DFT results

According to HSE06, the vacancy–Zr complex (V_O–Zr_Hf) in monoclinic HfO2 (P21/c) (charge +1, spin 1/2, on the O site with 3 Hf at a mean 2.08 Å, about C1 symmetry, nucleus: O with 4 Hf at 2.11 to 2.31 Å, 4.39 Å from the atom with the most spin) has a net p spin on the atom (in its PAW sphere) of 0.015 electrons.
According to HSE06, the Hf–Ga complex (Hf_Al–Ga_Al) in theta-Al2O3 (C2/m) (charge 0, spin 1/2, on the Al site with 4 O at a mean 1.77 Å and the Al site with 6 O at a mean 1.93 Å, about C1 symmetry, nucleus: O with 2 Al at 1.77 to 1.83 Å and 1 Hf at 2.03 Å, 2.03 Å from the atom with the most spin) (remark: this charge is never the stable one) has a net p spin on the atom (in its PAW sphere) of 0.025 electrons.